α-cristobalite SiO₂(101) surface with a single-silanol density of 4.9 nm⁻², reaction O-Co(MeCp)* + H2O → O-Co(OH)* + MeCpH (co-reactant's ligand exchange; following O-H* + Co(MeCp)2 → O-Co(MeCp)* + MeCpH; the grafted Co is bonded to one O and one OH of the surface), 1.63 nm² simulation cell by transition-state theory on r2SCAN+rVV10 (remark: this method missed its lab check on barriers; a higher saddle may lie on the way; a spin crossing wasn't calculated; the products lie above the transition state; the reference surface relaxed to a lower form) → log10 of the rate constant of crossing the barrier in s⁻¹ (from the adsorbed state, 300 °C) 3.9, log10 of the rate constant of crossing the barrier in s⁻¹ (from the adsorbed state, 400 °C) 5.3